First-principles data

At the HSE06 level, the F_O–Sr_La pair in A-lanthanum oxide (charge +1, spin 1/2, on the O site with 6 La at a mean 2.73 Å, about C1 symmetry, nucleus: La with 7 O at 2.29 to 2.82 Å, 2.82 Å from the atom with the most spin) (remark: a lower, rearranged state exists; the isotropic part lacks core polarization) shows a ¹³⁹La isotropic hyperfine coupling constant of -22.8 MHz and a ¹³⁹La dipolar hyperfine term A_dip (A∥ = A_iso + 2A_dip) of 7.41 MHz.